First-principles data

We ran ωB97M-V without VV10//ωB97X-D3(BJ) on gaseous Zr(OtBu) (name: (tert-butoxo)zirconium) (remark: not checked against measurements) and found that its mean static electronic polarizability is 25.5 Å³.
We ran HSE06 ΔSCF on r2SCAN+rVV10 geometries on a surface Zn atom (bonded to 3 O, and to C of the adsorbate; 1.0 Å below the adsorbate-free surface's top heavy atom) beside intact adsorbed AlEt3 on bare non-crystalline InGaZnO4 (θ = 0.86 nm⁻²) (remark: its lab check passed, but had no case like this; one small patch, and a learned potential made the glass; its calibration, in a metal, may not carry over; at best metastable, as a reacted form is lower) and found that its core-level Zn 2p3/2 binding energy (from the vacuum level of the adsorbate-free surface, calibrated to one measured line) is 1027.94 eV.
We ran rev-vdW-DF2 on SiCl3CH3 adsorbed on Si-terminated NbSi2(10-12) and found that its C-H bond length within the adsorbate is 1.10 Å, its C-Si bond length within the adsorbate is 1.85 Å and its longest Si-Cl bond length within the adsorbate is 2.06 Å.
We ran HISS on hydrogen interstitial defect in a-In-Zn-O, In/Zn = 2/1 (mean over samples) (remark: a learned potential made the glass; the activation energy is too high, to judge by measurements) and found that its long-range migration barrier from the deepest site (charge +1) is 1.47 eV.
When a C atom (in C10H25HfN2O; bonded to 3 H and N; C-N 1.45 Å) of the adsorbed product of the step O-Hf(NEtMe)3* + tBuOH → O-Hf(NEtMe)2(OtBu)* + HNEtMe (earlier: Hf(NEtMe)4 binds at O-H and loses NEtMe as HNEtMe) on α-cristobalite SiO2(101) slab with single (Q3) silanols at a coverage of 4.9 nm⁻² (θ = 0.61 nm⁻²) is calculated with r2SCAN on r2SCAN+rVV10 geometries (remark: the product may have lower forms), the Bader charge of C (ground state) is 0.39 e, the Bader charge of C (with the core hole, counting its charge) is -0.76 e and the adsorbate's gain of Bader electrons with the core hole (which overstates the charge transfer) is 0.08.
When an O atom (bonded to 1 In, 1 Ga and 1 Zn at 1.82 to 2.06 Å) in a-InGaZnO (In:Ga:Zn = 2:1:1) (defect-free, melt-quenched sample 7) is calculated with r2SCAN with semicore states (remark: such values missed their lab check; a learned potential made the glass), the quadrupole coupling C_Q of ¹⁷O is 5.22 MHz.
We ran r2SCAN+rVV10 on a reconstruction of the clean β-phase Si3N4 (0001) face, with 5.3 N removed per nm² and 3 F put in place of each (in-plane supercell area: 1.50 nm2) (remark: a rebuilt layer, which a real surface needn't reach; from a provisional projection) and found that its mean ICOHP of the intact back bonds to N before the modification (surface Si bonded to 1 F of the added atoms) is -7.99 eV and its mean ICOHP of the intact back bonds to N after the modification (surface Si bonded to 1 F of the added atoms) is -8.32 eV.
We ran r2SCAN+rVV10 on Cu(111) with a single Cu adatom (remark: this method missed its lab check on metal adatoms) and found that its adsorption energy from the free atom (negative if bound) is -3.188 eV.
We ran optB88-vdW//rev-vdW-DF2 on the reaction of Ru(CH2CHCHCH2)(CO)3(g) with 3/4 CH3CH(CH3)OH(g) to form Ru(s), 3/4 CH3C(CH2)OH(g), 1/4 CH2CHCHCH2(g) and 3 CH2CO(g) (remark: this method missed its lab check, putting depositions too far uphill) and found that its electronic reaction energy is 3.49 eV, its reaction free energy with each gas at 1 bar (200 °C) is 1.46 eV, its reaction free energy with each gas at 1 bar (300 °C) is 1.09 eV and its reaction free energy with each gas at 1 bar (400 °C) is 0.73 eV.
When Be on Zn's site at the I2 stacking fault on (0001) in ZnO (P63mc) (charge 0) is calculated with r2SCAN (remark: not checked against measurements), the segregation energy (on the site nearest the fault plane, negative if bound) is 0.025 eV, the segregation energy (on the lowest site near the fault, negative if bound) is 0.000 eV and the change in the fault energy per 1% of sites (estimated for a dilute random solution) is -1.4 mJ/m².
We ran DD-RSH-CAM on chromium incorporated on the zirconium sublattice in ordered Hf0.5Zr0.5O2 (P-1) (ordered alloy) (remark: less sure for a partly filled d or f shell; this method missed its lab check) and found that its transition level above valence band (+1/0) is 0.70 eV, its transition level below conduction band (+1/0) is 5.82 eV, its transition level above valence band (0/-1) is 1.45 eV, its transition level below conduction band (0/-1) is 5.07 eV, its transition level above valence band (-1/-2) is 5.00 eV and its transition level below conduction band (-1/-2) is 1.52 eV.
When the gas-phase dissociative electron attachment e⁻ + ZnCl(OtBu) → Zn(OtBu) + Cl⁻ is calculated with PBE0-D3(BJ)//ωB97X-D3(BJ) (remark: not checked against measurements), the thermochemical threshold energy at 0 K is 0.92 eV.